DFT results

formula  space group  system  theory  remark  result
monoclinic Be2 Hg1 Se4 Zn1  Cm  -  PBEsol  -  bulk modulus B 65 GPa
(010) orthorhombic O4 Pd1 Ru1 surface  Cmmm  9.5 Å thick layer  r2SCAN  -  vacuum work function 6.5 eV
CsRbO  R3m  (11-20) surface, 4.1 Å film  r2SCAN  -  valence band maximum below the vacuum level 1.8 eV
Hf12TeS3  P1  -  r2SCAN  -  N(E) within ~0.4 eV of EF 0.617 states/eV per atom; mixing energy relative to Hf3Te and Hf3S in the I-4 structure 23.44 meV atom⁻¹
orthorhombic Br3 Cs4 H1  Cmmm  V_Br^{0} (site 1 of 2), supercell of 32 atoms  PBEsol  -  theoretical width of the largest electronic gap close to EF 2.310 eV; theoretical energy gap between occupied and unoccupied states 0.410 eV
Heusler MnCo2Ge  -  Au_Ge, 1-in-8 replacement  r2SCAN  -  N(E) within ~0.4 eV of EF 0.448 states/eV per atom; spin polarisation in the vicinity of the Fermi level 22.64 %; total magnetic moment per cell 42.99 μB; highest spin moment of any atom 3.360 μB
GaSnTe  R-3m  sheet, 1 layer  PET-OMat-S (machine-learned potential)  doubtful: it includes the strain energy of another functional's geometry  E_form -0.2 eV atom⁻¹
HfTi3C2N2  P4/mmm  Sn substituting for Ti (next to 4 C and 2 N), 1 in 12  SevenNet-l3i5 (machine-learned potential)  -  ΔE_sub 5.3 eV
niobium  -  thin (001)-oriented layer, around 14 angstroms thick, outermost niobium swapped out for titanium  LDA  doubtful  vacuum work function 4.4 eV
tetragonal Br5 Cs2 Nb1 S1  I4mm  P_S, 1-in-4 replacement  CAM-B3LYP  -  theoretical energy gap between occupied and unoccupied states 3.939 eV; total magnetic moment per cell 1 μB; highest spin moment of any atom 0.357 μB
(100) tetragonal Cu5 Pt4 surface  I4/mmm  11.8 Å thick layer  HSE06  -  vacuum work function 4.7 eV
triclinic Cs2 O5 Se2  P1  V_Cs^{0} (7-fold site), supercell of 27 atoms  HSEsol  -  theoretical width of the largest electronic gap close to EF 4.268 eV; theoretical energy gap between occupied and unoccupied states 0.155 eV; total magnetic moment per cell 1 μB; highest spin moment of any atom 0.200 μB